First-principles data

two-atom system of uncharged Cd and Os in free space, lowest electronic state obtained, classical binary collision, repulsive part of the potential only, osmium on cadmium at rest, incident energy in the lab frame | scalar-relativistic r2SCAN (remark: not checked against measurements) | cross-section for nuclear stopping at an energy of 269 eV 683 eV Å² | cross-section for nuclear stopping at an energy of 808 eV 1330 eV Å² | cross-section for nuclear stopping at an energy of 2692 eV 2580 eV Å² | cross-section for nuclear stopping at an energy of 8077 eV 4400 eV Å²